When perovskite-type CaTiO3 in which gallium replaces 1 of the titanium atoms and fluorine replaces 1 of the oxygen atoms in 8 formula units (stress-free P1 cell, most stable ordering found, pseudocubic frame with a ≤ b ≤ c) is calculated with PBEsol on r²SCAN+rVV10 geometries (remark: not checked against measurements), the mean Z*aa(Ca) is 2.40 e, the site-averaged b-axis Born effective charge of calcium is 2.43 e, the mean calcium Born dynamical charge along c is 2.50 e, the mean Z*aa(Ti) is 6.69 e, the site-averaged b-axis Born effective charge of titanium is 6.68 e and the mean titanium Born dynamical charge along c is 6.42 e.
When CaTiO3 in its perovskite form ((001) layer strained to match the SrVO3 lattice in plane, P21/m symmetry, referred to pseudocubic axes a ≤ b) is calculated with PBEsol on r²SCAN+rVV10 geometries (remark: not checked against measurements), the mean Z*aa(Ca) is 2.42 e, the site-averaged b-axis Born effective charge of calcium is 2.45 e, the mean calcium Born dynamical charge along c is 2.45 e, the mean Z*aa(Ti) is 7.00 e, the site-averaged b-axis Born effective charge of titanium is 6.97 e and the mean titanium Born dynamical charge along c is 7.00 e.
When CaZrO3 in its perovskite form (epitaxial (001) film, -3% in-plane biaxial strain, P21/m symmetry, axes apc ≤ bpc) is calculated with PBEsol on r²SCAN+rVV10 geometries (remark: not checked against measurements), the mean Z*aa(Ca) is 2.43 e, the site-averaged b-axis Born effective charge of calcium is 2.32 e, the mean calcium Born dynamical charge along c is 2.47 e, the mean Z*aa(Zr) is 5.95 e, the site-averaged b-axis Born effective charge of zirconium is 5.76 e and the mean zirconium Born dynamical charge along c is 5.71 e.
When perovskite-type CaTiO3 in which yttrium replaces 6 of the calcium atoms and aluminum replaces 6 of the titanium atoms in 8 formula units (unstressed Pm structure, one quasi-random configuration, a ≤ b ≤ c in pseudocubic notation) is calculated with PBEsol on r²SCAN+rVV10 geometries (remark: not checked against measurements), the mean Z*aa(Ca) is 2.41 e, the site-averaged b-axis Born effective charge of calcium is 2.56 e, the mean calcium Born dynamical charge along c is 2.76 e, the mean Z*aa(Y) is 3.80 e, the site-averaged b-axis Born effective charge of yttrium is 3.97 e and the mean yttrium Born dynamical charge along c is 3.81 e.